Formula & Symmetry & Case & Method & Remark & Result \\
\hline
Ir4Ge3Sb6Te3 & R-3 & - & DFT-HSE06 & - & calculated electronic band gap 0.98 eV \\
K2Sn2O3 & I213 & (310) surface & r2SCAN+rVV10 & may be polar & surface energy per unit area 0.70 J m-2 \\
KMoO2F & P3121 & - & DFT (LDA) & - & mean atomic volume 12.4 Å3/atom \\
Cu2SiO4 & P42/mcm & - & r2SCAN+U & - & bulk modulus 119 GPa \\
scandium nitride (Sc6N7) & P-3m1 & - & DFT-r2SCAN & - & magnetization M 0.00 μB per atom \\
Cs5SiBiAs2 (1 0 0) surface & P21/m & - & DFT-r2SCAN & - & surface energy per unit area 0.18 J m-2 \\
silver bismuth telluride & R3m & - & DFT-r2SCAN & - & magnetization M 0.00 μB per atom \\
Γ phase (Fe4Zn9) & - & - & DFT-r2SCAN & - & magnetization M 0.80 μB per atom \\